Computed values

r2SCAN+rVV10 gives ZnGaPO (space group P21) a mass density of 4.72 g/cm³, an E_compound − E_competing phases of 65 meV/atom, a crystal binding energy relative to isolated atoms of 3.83 eV/atom and a density of states at the Fermi energy of 0.03 per eV per atom.